Computed values

NiCu₂Al₃ (space group No. 42), fixed IrCu₂Al₃ cell by vdW-DF-C09 -> calculated band gap 0.00 eV
KCuH₃ (space group No. 140), ε_[110] = -2.4%, uniaxial by GGA-PBEsol (remark: doubtful: the cells may differ in a second way, such as a distortion that only some of them made, so their differences needn't come from the stated change) -> energy relative to the unstrained cell -0.334 meV/atom, uniaxial stress, positive in tension -0.053 GPa
Sn3Ge3As8 (space group R-3m) by MACE-MPA-0 (machine-learned potential) -> bulk modulus 53 GPa
4H-carborundum, biaxial ε∥ = +0.5%, (0001) plane by HSE06@PBE -> calculated band gap 3.19 eV; vs lab value: unstrained SiC (4H, P63mc): band gap 3.26 eV (indirect)